Within PBE0-D3(BJ), gaseous [BeF2]2 is found to have a shortest Be-F distance (centre to ligand) of 1.381 Å, a longest Be-F distance (centre to ligand) of 1.561 Å, an intrinsic atomic orbital charge on the central Be of 1.70 e, a Bader charge on the central Be of 1.77 e and a distance between the two central atoms of 2.185 Å.